Formula, Space group, Theory, Result
K3PdH5, P4/mbm, r2SCAN + SOC, spin-orbit-induced spin splitting in the valence band 0.00 meV; α (VB spin splitting) 0.00 eV Å; conduction-band spin splitting Δ_c 0.00 meV; conduction-band spin-splitting coefficient α 0.00 eV Å
C12H10BrCuN6, P-1, r2SCAN + SOC, spin-orbit-induced spin splitting in the valence band 0.00 meV; α (VB spin splitting) 0.00 eV Å; conduction-band spin splitting Δ_c 0.00 meV; conduction-band spin-splitting coefficient α 0.00 eV Å
C7H10S2, Fdd2, r2SCAN + SOC, spin-orbit-induced spin splitting in the valence band 0.00 meV; conduction-band spin splitting Δ_c 2 meV
Li2CdZnP2, R3m, r2SCAN + SOC, spin-orbit-induced spin splitting in the valence band 0.00 meV; conduction-band spin splitting Δ_c 0.00 meV